Calculated properties

Q: What does HSE06-D3(BJ)//r2SCAN+rVV10 give for the etch step (*O)3Si(NH2) + HF(g) + H2O(g) → (*O)2SiF(NH2) + *OH + H2O(g) (HF breaking the Si-O back bond, with H2O as the proton's relay) on α-cristobalite SiO2(101) with 4.9 single silanols per nm² (1.63 nm² cell) (remark: not checked against measurements; a better way to the gas may need less)?
A: The desorption energy of the gas-phase product is 0.48 eV.

Task: estimate the RPBE//r2SCAN+rVV10 result for the etch step (*N)2(*NH)SiF + HF(g) + H2O(g) → (*N)(*NH)SiF2 + *NH + H2O(g) (HF breaking the Si-N back bond (to *N), with H2O as the proton's relay) on β-Si3N4(0001) with 6.0 OH and 6.0 NH per nm² (1.50 nm² cell) (remark: not checked against measurements; a better way to the gas may need less; the surface is metastable, as it has a lower form).
Answer: product desorption energy 0.19 eV

Task: estimate the ωB97M-V//r2SCAN+rVV10 with a CCSD(T) cluster correction result for the reaction H2(g) + Cl* → H* + HCl(g) (exchange with a surface group; the two bonds swap partners) at a surface Si atom that is rebonded to a step on chlorine-passivated silicon (001) 2×1 surface having SB steps with rebonded edge atoms (4.73 nm² cell) (remark: not checked against measurements; includes a rearrangement after desorption).
Answer: desorption energy of the gaseous product -0.03 eV

Task: estimate the ωB97M-V//r2SCAN+rVV10 result for the etch step *AlCl + *OH + HCl(g) → *AlCl-Cl + H2O(g) (HCl turning OH into H2O) on chlorinated α-Al2O3(0001), with 5.1 terminal Cl and 5.1 bridging OH per nm² (1.37 nm² cell) (remark: not checked against measurements; includes a rearrangement after desorption; the product is barely a minimum).
Answer: product desorption energy -0.24 eV

Q: What does rev-vdW-DF2//r2SCAN+rVV10 give for the reaction O-H* + O-MoO2Cl* → (O)2MoO2* + HCl (later ligand exchange; following O-H* + MoO2Cl2 → O-MoO2Cl* + HCl; the grafted Mo is bonded to two O of the surface) on hydroxylated monoclinic HfO2(-111) with 2.3 terminal and 2.3 bridging OH/nm² (1.31 nm² cell) (remark: not checked against measurements; includes a rearrangement after desorption)?
A: The desorption energy of the gaseous product is -1.00 eV.

Q: What does ωB97M-V//r2SCAN+rVV10 give for the reaction Si2H6(g) + Cl* → SiH3* + SiH3Cl(g) (exchange with a surface group; the two bonds swap partners) at a surface Ge atom next to Si on Si(001)-2x1:Cl (2.36 nm² cell) (remark: not checked against measurements; includes a rearrangement after desorption)?
A: The desorption energy of the gaseous product is 0.04 eV.